We ran DFT-r2SCAN on BeZn4S5 in I-4m2 and found that its conduction-band effective mass is 0.25 m0.